Calculated properties

Within GGA-PBEsol, Hf2FeCoNi5 in P-1, #2 is found to have a density of states within about 0.4 eV of the Fermi level of 0.993 states/eV per atom, a spin polarisation near the Fermi level of -21.20 %, a largest spin moment on one atom of 1.862 μB and an energy of mixing from Hf2FeCo6 and Hf2FeNi6 in the C2/m structure of -15.47 meV/atom.
Ir4AgRh2 in Amm2, #38 was studied in HSE, where its density of states within about 0.4 eV of the Fermi level equals 0.842 states/eV per atom.
A neutral gold-on-zinc antisite in NiAu2Zn in P4/mmm, #123 (32-atom cell) was studied in GGA-PBEsol, where its density of states within about 0.4 eV of the Fermi level equals 0.476 states/eV per atom.
Within AM05, Cl substituting for O in BaTaRhO6 in P312 (16.7% Cl) is found to have a net spin moment of the cell of 1 μB and a largest spin moment on one atom of 0.553 μB.
Pd4As in P-42_1c, #114 was studied in PET-OMat-S (machine-learned potential), where its volume equals 15.9 Å³ per atom.
Within TM, TaWMo2 in Imm2, #44 is found to have a density of states within about 0.2 eV of the Fermi level of 0.428 states/eV per atom and a mean Fermi velocity of 7.311 10⁵ m/s.
Scandium incorporated on the yttrium sublattice in SrY2Sn9 in P4/mmm, #123 (1 in 4) was studied in HSE, where its density of states within about 0.4 eV of the Fermi level equals 0.411 states/eV per atom.
TiSi in Cmmm, #65 was studied in LDA (remark: doubtful: a label or description may not fit the structure that was computed), where its volume equals 13.8 Å³ per atom.
Within rMS-RPBEl, ZrV2SnSe8 in C2 is found to have a net magnetic moment of 0.18 μB per atom.
A slab model of the (100) surface of PdAu4In (about 9 Å thick (on the ordered crystal's own axes), with Ni for the outermost Au) was studied in HSE, where its calculated band gap equals 0.00 eV.
Within optB88-vdW, ordered FeS0.5Te0.5 in P4mm, #99 is found to have a calculated band gap of 0.00 eV.
Within HSE, chlorine incorporated on the boron sublattice in PtB in R-3m, #166 (1 in 14) is found to have a substitution energy of 4.46 eV.